Simulation summary

Calculations on C38H40Cl6N6O2S2 in P-1, triclinic (under an applied pressure of 2 GPa) with HSE06+D3(BJ) yield a theoretical minimum direct band gap of 1.006 eV and a hole eff. mass (directional harmonic avg.) of 0.819 m0.
Calculations on La4GeZrO10 in Amm2 with DFT-HSE06 yield a theoretical minimum direct band gap of 4.835 eV and a median ħω of optical transitions of 10.21 eV.
With DFT-HSE06, we obtain for C6Cl4S6Ru2 in C2/m, monoclinic (under an applied pressure of 2 GPa) a theoretical minimum direct band gap of 2.961 eV.
With DFT-PBEsol, we obtain for Mg2Zn3SSe4 in R3m, rhombohedral a theoretical minimum direct band gap of 1.599 eV.
With HSE06+D3(BJ), we obtain for C7H8Se in P2_1, monoclinic a theoretical minimum direct band gap of 4.223 eV.
Calculations on BaSnTi2O6 in Cm, monoclinic with GW (G0W0@PBEsol) yield a theoretical minimum direct band gap of 3.585 eV.
In the lab, unstrained SiC (cubic, F-43m) shows a smallest direct gap of 6.0 eV (300 K). With DFT-HSE06, we obtain for 33R-silicon carbide (+2.4% equibiaxial strain in (10-10)) a theoretical minimum direct band gap of 4.075 eV.
With DFT-HSE06, we obtain for BaCaMg4Bi4 in Cmme a theoretical minimum direct band gap of 0.530 eV.
With HSE06+D3(BJ), we obtain for C4O6 in P2_1/c, monoclinic a theoretical minimum direct band gap of 4.909 eV.
With DSH, we obtain for C8H26Al2N4 in P-1 (at 6 GPa) a theoretical minimum direct band gap of 7.044 eV.
With DFT-HSE06, we obtain for Mg7Se6Te in R3m, rhombohedral a theoretical minimum direct band gap of 2.344 eV.
Calculations on ScInGaAlSe6 in R3 with DFT-HSE06 yield a theoretical minimum direct band gap of 1.968 eV.
With HISS, we obtain for Si2H8NO2P in P2_1/c, monoclinic a theoretical minimum direct band gap of 4.941 eV.
With DFT-r2SCAN, we obtain for LaInHgTe3 in Cmcm a theoretical minimum direct band gap of 1.199 eV.
Calculations on CsKI2O6 in Pm with DFT-HSE06 yield a theoretical minimum direct band gap of 4.211 eV and a median ħω of optical transitions of 10.10 eV.
With mBJ, we obtain for Ca3Al3Sn2TaO14 in P321 a theoretical minimum direct band gap of 5.052 eV.
Calculations on ScAl2GaN4 in Cmmm, orthorhombic with DFT-PBEsol yield a theoretical minimum direct band gap of 2.196 eV.
Calculations on SeO2 (selenium dioxide) in P2_12_12_1, orthorhombic (under an applied pressure of 1 GPa) with v2-sregTM yield a theoretical minimum direct band gap of 3.756 eV.
Calculations on MgZn5S6 in C222, orthorhombic with DFT-HSE06 yield a theoretical minimum direct band gap of 3.538 eV, a hole eff. mass (directional harmonic avg.) of 0.440 m0 and a median ħω of optical transitions of 7.605 eV.
With DFT-PBEsol, we obtain for NaH2PO4 (sodium dihydrogen phosphate) in Fdd2, orthorhombic a theoretical minimum direct band gap of 5.767 eV.
Calculations on AgSnGaF6 in P3, trigonal with r2SCAN+rVV10 yield a theoretical minimum direct band gap of 4.172 eV.
Experiment gives unstrained Ag2ZnSiS4 (monoclinic, Pc) a band gap of 3.28 eV (direct). Calculations on Ag2ZnSiS4 in Pc, monoclinic (+3% [010] uniaxial strain, lateral dimensions fixed) with DFT-r2SCAN yield a theoretical minimum direct band gap of 2.283 eV.
Calculations on In2S2Se in R-3m, rhombohedral with HSE03 yield a theoretical minimum direct band gap of 1.294 eV.
With DD-RSH-CAM, we obtain for Na7Ag5Sb4O16 in P2 a theoretical minimum direct band gap of 3.663 eV.
Calculations on MgZn5S4Te2 in R3, rhombohedral with r2SCAN0 yield a theoretical minimum direct band gap of 3.438 eV and a median ħω of optical transitions of 7.568 eV.
Calculations on Cs2KZrOF5 in I4mm with DD-r2SCANH yield a theoretical minimum direct band gap of 9.059 eV.
Calculations on C4Br4S3 in P-1 (on the lattice of C4Cl4S3) with HISS+SOC yield a theoretical minimum direct band gap of 2.848 eV.
As measured, unstrained SrTa2O6 (orthorhombic, Pnma) has a band gap of 4.4 eV. Calculations on SrTa2O6 (strontium metatantalate) in P-31m, trigonal (+2.4% equibiaxial strain in (10-10)) with DFT-HSE06 yield a theoretical minimum direct band gap of 6.008 eV, an energy difference ΔE with respect to the unstrained lattice of 7.684 meV per atom and an average in-plane stress (σxx + σyy)/2 (tensile > 0) of 3.645 GPa.
With mBJ, we obtain for Ca4ZnS5 in R-3m, rhombohedral a theoretical minimum direct band gap of 3.772 eV.
With HLE17, we obtain for Zr2HfS2Se4 in P3m1, trigonal (+1.5% equibiaxial strain in (0001)) a theoretical minimum direct band gap of 1.198 eV.
Calculations on Na2BaSrB2O6 in Cm (-2% biaxial strain in the (100) plane) with DFT-HSE06 yield a theoretical minimum direct band gap of 5.526 eV, an energy difference ΔE with respect to the unstrained lattice of 5.155 meV per atom and an average in-plane stress (σxx + σyy)/2 (tensile > 0) of -3.077 GPa.
With GW (G0W0@PBE), we obtain for hydrogen bromide phase III (-1.2% equibiaxial strain in (001)) a theoretical minimum direct band gap of 7.110 eV.